DFT results

Compound  Symmetry  Method  Result
Ta5Ga2Ge  I4/mcm  r²SCAN  ρλ figure of merit along the worst transport axis 20.8 ×10⁻¹⁶ Ω m²
Pd2Au8Sn  C2/m  r²SCAN  ρλ figure of merit along the worst transport axis 12.6 ×10⁻¹⁶ Ω m²
URh2B2C  I4/mmm  r²SCAN  ρλ figure of merit along the worst transport axis 24.3 ×10⁻¹⁶ Ω m²
Pd4Pt3Au  C2/m  r²SCAN  ρλ figure of merit along the worst transport axis 9.62 ×10⁻¹⁶ Ω m²; charge-current spin polarization P_j 25 %
CuAm3GeS7  P63  r²SCAN  ρλ figure of merit along the worst transport axis 571 ×10⁻¹⁶ Ω m²; charge-current spin polarization P_j 100 %
Hg2TaV2S6  P-1  r2SCAN+rVV10  ρλ figure of merit along the worst transport axis 235 ×10⁻¹⁶ Ω m²; charge-current spin polarization P_j -35 %
TaNbC2  R3m  r²SCAN  ρλ figure of merit along the worst transport axis 226 ×10⁻¹⁶ Ω m²
HfNi2ZnAl4  I4/mmm  r²SCAN  ρλ figure of merit along the worst transport axis 22.5 ×10⁻¹⁶ Ω m²
SrPd3Sb2  C2/m  r²SCAN  ρλ figure of merit along the worst transport axis 31.5 ×10⁻¹⁶ Ω m²
La3CoGe  P21/m  r²SCAN  ρλ figure of merit along the worst transport axis 34.3 ×10⁻¹⁶ Ω m²
Zr5Rh4Zn  P4/mmm  r²SCAN  ρλ figure of merit along the worst transport axis 22.5 ×10⁻¹⁶ Ω m²
Ti4Ta2Au3C3  C2/c  r²SCAN  ρλ figure of merit along the worst transport axis 23.2 ×10⁻¹⁶ Ω m²